RhPt3Sb4 (P2/m) by r²SCAN => unscreened Drude plasma energy 5.80 eV, unscreened plasma energy (minimum over polarisation directions) 5.50 eV, plasmonic figure of merit −ε′/ε″ at 633 nm 0.71, solar absorptance of an opaque sample 32 %, luminous transmittance of a 10 nm thick film 28 %, interband ε$_{2}$ averaged over 800–2500 nm 39